Q: What does LDA give for tetragonal (P42/nmc) ZrO2 with Ti on 6.25% of the cation sites (clamped to the polar phase's (001) plane at -3% biaxial strain, in its own lowest orientation, one quasi-random Zr30Ti2O64 cell) (remark: not checked against measurements)?
A: The average high-frequency dielectric constant ε<sub>∞</sub> is 5.67.

Task: estimate the HISS result for near-interface Ge_Zn plus H in an a-HfO<sub>2</sub>/a-InGaZn<sub>4</sub>O<sub>7</sub> stack (2.3 Å into the amorphous InGaZn4O7 from interface 1) (remark: one site in one model; not checked against measurements).
Answer: energy of reaction for passivation, atoms referenced to H<sub>2</sub> molecules, Fermi energy at midgap of a-InGaZn<sub>4</sub>O<sub>7</sub> (negative = exothermic) -2.07 eV

Q: What does r2SCAN+rVV10 give for polar Pca2₁ ZrO<sub>2</sub> with cation-site fractions of 6.25% Sr and 6.25% Mo (stress-free, one quasi-random Zr28Sr2Mo2O64 cell, single domain, axis 1 the long one and 3 along the polarization as counted from fluorite) (remark: not checked against measurements; functionals disagree widely)?
A: The piezoelectric constant e<sub>33</sub> is -2.82 C/m².

Task: estimate the r2SCAN+rVV10 result for the reaction Ti-O + H2O → Ti-OH + H-O of one molecule with one Ti-O bond in TiSi<sub>2</sub>O<sub>6</sub> with an amorphous structure (at one 2.18 Å bond picked for a low transition state and for a low product, with the attacked Ti bonded to 6 O, and the leaving O to 3 Ti at angles of 92° and 98° to the bond, before the molecule comes) (remark: a learned potential made the glass).
Answer: Bader charge on the attacked Ti atom 2.30 e and q<sub>Bader</sub>(leaving O) -1.17 e

Q: What does PBE0-D3(BJ)//ωB97X-D3(BJ) give for the gas-phase dissociation GeHEt3 → GeEt3 + H (remark: not checked against measurements)?
A: The energy required to break the bond at T = 0 K is 3.48 eV.

Task: estimate the HSE06 result for a C-on-O substitution in monoclinic ZrO<sub>2</sub> [P2<sub>1</sub>/c, No. 14] (charge +3, spin 1/2, on the O site with 3 Zr at a mean 2.09 Å, about C1 symmetry, nucleus: Zr with 7 O at 2.09 to 2.23 Å, 2.92 Å from the atom with the most spin) (remark: the isotropic part is numerically unsure by about 3 MHz; the isotropic part lacks core polarization).
Answer: smallest-magnitude principal value of the ⁹¹Zr hyperfine tensor -6.34 MHz, ⁹¹Zr hyperfine interaction tensor eigenvalue of second-largest magnitude -6.48 MHz and largest-magnitude principal value of the ⁹¹Zr hyperfine tensor -11.7 MHz

Q: What does RPBE//r2SCAN+rVV10 give for the reaction SiH3CH3(g) → SiH2CH3* + H* (dissociative adsorption; SiH2CH3 goes to the C atom and H to the Si atom) at an atom of a step's edge and a top atom bonded to it (bare Si and bare C) on H-covered 4H-SiC(000-1) with bilayer steps, apart from the reacting sites (2.62 nm² cell) (remark: not checked against measurements)?
A: The binding energy before reaction (negative if bound) is 0.21 eV and the overall reaction energy, from the separated reactants to the product is -2.24 eV.

Q: What does DD-RSH-CAM give for a W-on-Al substitution in ScAl<sub>7</sub>N<sub>8</sub> [Cm, No. 8] (an ordered alloy, on the 2a site with 4 N neighbours at a mean 1.91 Å)?
A: The zero-phonon energy for electron capture at a centre of charge +2 is 3.14 eV, the Franck-Condon shift d<sub>FC</sub> for capture of an electron by a center of charge +2 is 0.79 eV, the mean phonon energy E<sub>ph</sub> for capture of an electron by the +2 charge state is 91 meV, the lower bound to the Huang-Rhys S factor for electron capture at a centre in charge state +2 is 8.6, the classical nonradiative multiphonon (NMP) barrier for electron capture in charge state +2 is 1.76 eV and the peak emission energy E<sub>em</sub> for electron capture at charge +2 (if radiative) is 2.36 eV.

Task: estimate the PBE0-D3(BJ)/SMD//B3LYP-D4 with no outer waters result for the aqueous conversion of C3H4O4 (singlet, protonated at carboxyl O ×2) to C3H4O4 (singlet, closed by a hydrogen bond from an acidic OH to another of its oxygens, protonated at carboxyl O ×2) (ligand, in any protonation state: malonate) (remark: not checked against measurements).
Answer: ΔG⦵ at 25 °C -7.9 kJ/mol

Task: estimate the transition-state theory on rev-vdW-DF2//r2SCAN+rVV10 result for the reaction Hf(OiPr)4 → C12H27HfO4* + H* (by C-H scission; Hf(OiPr)4 = tetraisopropoxohafnium) at a full inhibitor layer of acetic acid (bound by AcOH → C2H3O2* + ½ H2; 7.4 per nm²) on W(110) (clean surface) (1.48 nm² cell, gas at 10 Pa) (remark: not checked against measurements; from a constrained structure, not a true saddle; the final products' energy is unknown; the inhibitors move aside, over an unknown barrier; with estimated vibrations).
Answer: log10 of the site-normalized net reaction rate in s⁻¹ at 150 °C, with competing channels neglected -49.5, log10 of the site-normalized net reaction rate in s⁻¹ at 250 °C, with competing channels neglected -41.2 and log10 of the site-normalized net reaction rate in s⁻¹ at 350 °C, with competing channels neglected -35.6

Task: estimate the r2SCAN on HSE06 geometries result for a F-on-O substitution in α-Al<sub>2</sub>O<sub>3</sub> [R-3c, No. 167] (charge 0, spin 1/2, about C2 symmetry, nucleus: O with 4 Al at 1.86 to 1.99 Å, 1.89 Å from the atom with the most spin, mean of 2 alike) (remark: this charge is never the stable one).
Answer: C<sub>Q</sub>(¹⁷O) 2.28 MHz and local spin population from Voronoi analysis 0.018 electrons

Q: What does B2GP-PLYP-D3(BJ)//ωB97X-D3(BJ) give for electron ionization of gaseous BCl(NH<sub>2</sub>)<sub>2</sub> with neutral loss of BCl(NH<sub>2</sub>) to leave NH<sub>2</sub>⁺ and 2 free electrons (remark: not checked against measurements)?
A: The thermodynamic threshold energy at 0 K is 16.53 eV.

Q: What does PBEsol give for a 6-atom rhodium nucleus on the surface of monolayer MoS<sub>2</sub> (lowest form found, unreacted with the surface) (remark: the same calculation in r2SCAN+rVV10 missed its lab check)?
A: The −E<sub>form</sub> per atom of the adsorbed cluster, relative to isolated adatoms (positive = stable) is 0.86 eV, the reaction energy for cluster(N) → cluster(N−1) + isolated adatom, all adsorbed is 1.41 eV, the formation energy per atom with respect to bulk metal is 1.96 eV, the per-atom atomization energy of the supported cluster, to free atoms and the bare surface is 4.71 eV and the fragmentation energy, N → 4 + 2 atoms, both fragments adsorbed is 1.69 eV.

Task: estimate the binary-encounter-Bethe (BEB) theory on Hartree-Fock orbitals with an ωB97M-V threshold result for gaseous Sn(SiH3)2 (name: bis(silyl)tin) (remark: not checked against measurements).
Answer: total electron ionization cross section at 70 eV 13.7 Å², total electron ionization cross section at 100 eV 12.4 Å², total electron ionization cross section at 200 eV 8.84 Å², total electron ionization cross section at 500 eV 4.78 Å² and total electron ionization cross section at 1000 eV 2.80 Å²

Task: estimate the r2SCAN-D4//PBE0-D3(BJ) result for the gas-phase reaction InMe2Cl → InMe2 + Cl (remark: not checked against measurements).
Answer: BDE at 298 K 418.9 kJ/mol

Task: estimate the CCSD(T)//ωB97X-D3(BJ) result for the dipolar dissociation (DD) channel e⁻ + PtO<sub>2</sub> → O⁻ + [PtO]⁺ + e⁻ (gas phase) (remark: not checked against measurements; some of this molecule's thresholds have a large triples correction).
Answer: thermodynamic threshold energy at 0 K 13.73 eV